Compound  Case  Functional  Remark  Result
oxidation of the Ge–Si bond in the SiGe cluster model Ge(SiH<sub>3</sub>)F<sub>2</sub>-SiH<sub>3</sub> by HO<sub>2</sub>⁻ in water  3 further explicit waters, etchant at 1 mol/L, multistep oxidation  ωB97M-V/SMD//B3LYP-D4  this method missed its lab check; rough, as its top isn't a saddle; ωB97M-V's barriers for Ge and SiGe are far above those from measured etch rates  gas-phase electronic part of the Gibbs energy barrier at 25 °C 76.4 kJ/mol; continuum solvation part of the Gibbs energy barrier at 25 °C -6.0 kJ/mol; zero-point part of the Gibbs energy barrier at 25 °C -10.8 kJ/mol; thermal enthalpy part of the Gibbs energy barrier at 25 °C 3.5 kJ/mol; entropic (-TΔS) part of the Gibbs energy barrier at 25 °C -8.8 kJ/mol
Zr-O bond breaking by H<sub>2</sub>SO<sub>4</sub>(aq) in ZrO<sub>2</sub> modeled as a Zr(OH)<sub>3</sub>-OZr(OH)<sub>3</sub> cluster  3 further explicit waters, etchant at 1 mol/L, its parts already together, a path on which the metal first binds the new group  ωB97M-V/SMD//B3LYP-D4  this method missed its lab check; the metal has fewer neighbors than in many solids, so may react far more easily than its film; the metal may hold too few waters; ωB97M-V's barriers on metals are below measured ones; forms with a further bridge, which can be much lower, were left out  gas-phase electronic part of the Gibbs energy barrier at 25 °C 28.3 kJ/mol; continuum solvation part of the Gibbs energy barrier at 25 °C 26.4 kJ/mol; zero-point part of the Gibbs energy barrier at 25 °C -5.8 kJ/mol; thermal enthalpy part of the Gibbs energy barrier at 25 °C -1.6 kJ/mol; entropic (-TΔS) part of the Gibbs energy barrier at 25 °C 3.9 kJ/mol
aqueous oxidation of the Si-Si bond of SiF3-SiH2PH2 (a cluster model of phosphorus-doped silicon) by H2O2  3 further explicit waters, etchant at 1 mol/L, multistep oxidation  ωB97M-V/SMD//B3LYP-D4  this method missed its lab check  gas-phase electronic part of the Gibbs energy barrier at 25 °C -15.3 kJ/mol; continuum solvation part of the Gibbs energy barrier at 25 °C 20.4 kJ/mol; zero-point part of the Gibbs energy barrier at 25 °C 0.2 kJ/mol; thermal enthalpy part of the Gibbs energy barrier at 25 °C -1.9 kJ/mol; entropic (-TΔS) part of the Gibbs energy barrier at 25 °C 57.0 kJ/mol
HF<sub>2</sub>⁻(aq) with NH<sub>4</sub>⁺(aq) cleaving the Si-Si bond of SiH-Si at a corner of a ten-atom silicon cluster capped with H modelling a (111) surface  3 further explicit waters, etchant at 1 mol/L, its parts already together, associative path  ωB97M-V/SMD//B3LYP-D4  this method missed its lab check; rough, as its top isn't a saddle  gas-phase electronic part of the Gibbs energy barrier at 25 °C 104.1 kJ/mol; continuum solvation part of the Gibbs energy barrier at 25 °C -37.9 kJ/mol; zero-point part of the Gibbs energy barrier at 25 °C -0.3 kJ/mol; thermal enthalpy part of the Gibbs energy barrier at 25 °C 2.8 kJ/mol; entropic (-TΔS) part of the Gibbs energy barrier at 25 °C 46.7 kJ/mol
Si–C bond cleavage in the SiC or SiCO cluster model SiF<sub>3</sub>-CH<sub>2</sub>Si(OH)<sub>3</sub> by HF<sub>2</sub>⁻ in aqueous solution  3 further explicit waters, etchant at 1 mol/L, associative path  ωB97M-V/SMD//B3LYP-D4  this method missed its lab check  gas-phase electronic part of the Gibbs energy barrier at 25 °C 198.8 kJ/mol; continuum solvation part of the Gibbs energy barrier at 25 °C -95.7 kJ/mol; zero-point part of the Gibbs energy barrier at 25 °C -4.6 kJ/mol; thermal enthalpy part of the Gibbs energy barrier at 25 °C -3.3 kJ/mol; entropic (-TΔS) part of the Gibbs energy barrier at 25 °C 9.1 kJ/mol
aqueous Si(OH)F<sub>2</sub>-OSiH<sub>3</sub> + F⁻ reaction (Si–O cleavage, SiO<sub>2</sub> cluster model)  4 further explicit waters, etchant at 1 mol/L, associative path  ωB97M-V/SMD//B3LYP-D4  this method missed its lab check  gas-phase electronic part of the Gibbs energy barrier at 25 °C 115.4 kJ/mol; continuum solvation part of the Gibbs energy barrier at 25 °C -50.9 kJ/mol; zero-point part of the Gibbs energy barrier at 25 °C -10.5 kJ/mol; thermal enthalpy part of the Gibbs energy barrier at 25 °C -7.4 kJ/mol; entropic (-TΔS) part of the Gibbs energy barrier at 25 °C 16.7 kJ/mol
Zn-S bond breaking by HBr(aq) in ZnS modeled as a Zn(OH)(H<sub>2</sub>O)<sub>2</sub>-SH cluster  3 further explicit waters, etchant at 1 mol/L, its parts already together, direct path with no adduct  ωB97M-V/SMD//B3LYP-D4  this method missed its lab check; the metal has fewer neighbors than in many solids, so may react far more easily than its film; the metal may hold too few waters; ωB97M-V's barriers on metals are below measured ones  gas-phase electronic part of the Gibbs energy barrier at 25 °C 91.0 kJ/mol; continuum solvation part of the Gibbs energy barrier at 25 °C -23.8 kJ/mol; zero-point part of the Gibbs energy barrier at 25 °C -6.7 kJ/mol; thermal enthalpy part of the Gibbs energy barrier at 25 °C 1.6 kJ/mol; entropic (-TΔS) part of the Gibbs energy barrier at 25 °C -3.2 kJ/mol
the aqueous cleavage of the Si-H bond of SiH(OH)2-H by HF2⁻  3 further explicit waters, etchant at 1 mol/L, associative path  ωB97M-V/SMD//B3LYP-D4  this method missed its lab check  gas-phase electronic part of the Gibbs energy barrier at 25 °C -63.1 kJ/mol; continuum solvation part of the Gibbs energy barrier at 25 °C 62.1 kJ/mol; zero-point part of the Gibbs energy barrier at 25 °C 5.0 kJ/mol; thermal enthalpy part of the Gibbs energy barrier at 25 °C -1.2 kJ/mol; entropic (-TΔS) part of the Gibbs energy barrier at 25 °C 50.6 kJ/mol
the aqueous cleavage of the Si-Br bond of Si(SiH3)3-Br (a cluster model of silicon after a halogen's etch) by water (helped by F⁻)  3 further explicit waters, etchant at 1 mol/L, associative path  ωB97M-V/SMD//B3LYP-D4  this method missed its lab check; rough, as its top isn't a saddle  gas-phase electronic part of the Gibbs energy barrier at 25 °C -58.4 kJ/mol; continuum solvation part of the Gibbs energy barrier at 25 °C 28.6 kJ/mol; zero-point part of the Gibbs energy barrier at 25 °C 2.4 kJ/mol; thermal enthalpy part of the Gibbs energy barrier at 25 °C 4.0 kJ/mol
oxidation of the Si–Ge bond in SiGe (modeled by the cluster Si(GeH<sub>3</sub>)<sub>2</sub>(OH)-GeH<sub>3</sub>) by H<sub>2</sub>O<sub>2</sub> combined with HF in aqueous solution  3 further explicit waters, etchant at 1 mol/L, its parts already together, multistep oxidation  ωB97M-V/SMD//B3LYP-D4  this method missed its lab check; a structure keeps a stray imaginary mode; ωB97M-V's barriers for Ge and SiGe are far above those from measured etch rates  gas-phase electronic part of the Gibbs energy barrier at 25 °C 34.5 kJ/mol; continuum solvation part of the Gibbs energy barrier at 25 °C 12.0 kJ/mol; zero-point part of the Gibbs energy barrier at 25 °C -5.3 kJ/mol; thermal enthalpy part of the Gibbs energy barrier at 25 °C 2.0 kJ/mol; entropic (-TΔS) part of the Gibbs energy barrier at 25 °C 49.9 kJ/mol